PBEsol ΔSCF on HSE06 geometries run on HfO2/SiO2/Si(001), Si atom (bonded to 3 O at 1.63 to 1.65 Å and 1 Si at 2.47 Å; 1.4 Å from the defect's centre; 2.2 Å into the amorphous SiO2 from the Si/SiO2 interface at the channel's lower face) at an O vacancy (charge 0; 0.9 Å into the amorphous SiO2 from the Si/SiO2 interface at the channel's lower face) in a stack (remark: atoms' shifts narrowly missed their lab check; one small model of the interface; the frozen core made Si's shifts 12% too large in test molecules; includes this model's interface dipole) finished: Si 2p CLS vs. the average BE inside defect-free Si = 2.73 eV, Si 2p initial-state shift with respect to the average binding energy in the interior of the silicon without the defect = 1.57 eV, Si 2p BE shift due to core-hole screening, relative to the mean line inside the Si in the absence of the defect = 1.16 eV